Calculated properties

[HSE06] HfSiC2 in Pmc21, (010)-oriented surface, 12.4 Å thin film: electron affinity = 3.01 eV
[LDA] AlIn4As3Sb2 in Cm, (010)-oriented surface, 6.5 Å thin film: electron affinity = 4.57 eV
[HSE06] AgZn2GaS4 in I-42m, (100) surface, 11.0 Å film: electron affinity = 4.44 eV
[HSE06] mercury zinc sulfide (HgZn2S3) in Cmc21, (010)-oriented surface, 10.2 Å thin film: electron affinity = 4.18 eV
[MS-B86bl] scandium indium nitride (Sc2InN3) in P4/nmm, (100)-oriented surface, 6.4 Å thin film: electron affinity = 3.22 eV
[r²SCAN] MgB2F8 in C2/m, 2D form, layer count 2: electron affinity = 1.88 eV
[HSEsol] ordered MoSe1.75S0.25 in R3m, 2D form, 1 monolayer (remark: doubtful): electron affinity = 3.70 eV
[TASK] Mg2SeI2, 2D form: electron affinity = 1.97 eV
[MVS] strontium iron oxide (Sr2FeO3) in Immm, (010)-oriented surface, 7.6 Å thin film: electron affinity = 1.68 eV
[r2SCAN+D3(BJ)] ScSiSe3, Ge substitutional on Si in a sheet, 1 out of 8: electron affinity = 4.87 eV
[HSE06] Si in C2/m, (110) surface, 10.8 Å film, hydrogen-capped: electron affinity = 3.21 eV
[LDA] ZrRb2Cl4Br2 in I4/m, (101)-oriented surface, 6.0 Å thin film: electron affinity = 3.72 eV
[LDA] ordered GeSe0.5Te0.5, 2D form (remark: doubtful): electron affinity = 3.73 eV
[HSE06] aluminum nitride (AlN) in P42/mnm, (110)-oriented surface, 9.4 Å thin film: electron affinity = 2.91 eV; vs experimental value: AlN (phase not stated): electron affinity = 1.9 eV (clean surface, approximate)
[LDA] HgPH3 in P21/m, 2D form, layer count 2: electron affinity = 3.11 eV
[PBEsol] HfS2, Ti substituting for Hf in a sheet, 11.1% Ti: electron affinity = 5.38 eV
[rev-vdW-DF2] GeI2 in P63mc, sheet, 1 layer: electron affinity = 3.60 eV
[rVV10] lithium zinc chloride (LiZnCl3) in Cmc21, 2D form, layer count 2: electron affinity = 3.73 eV
[LDA] VGe2O6 in C2/c, (001)-oriented surface, 5.2 Å thin film: electron affinity = 6.03 eV
[r²SCAN] ScBr3, Se substituting for Br in a sheet, 4.17% Se: electron affinity = 5.99 eV
[r²SCAN] KFeCl4 in P21/c, (001) surface, 14.6 Å film: electron affinity = 5.60 eV
[PBEsol] SrAsH in P21/m, (110) surface, 6.3 Å film: electron affinity = 2.66 eV
[HSE06] zirconium tin selenide (ZrSnSe4) in Imm2, 2D form, layer count 2 (remark: doubtful: this k-mesh is coarse for a metal): electron affinity = 5.12 eV
[rev-vdW-DF2] Ag2CaSiSe4 in I222, (100)-oriented surface, 14.1 Å thin film: electron affinity = 4.87 eV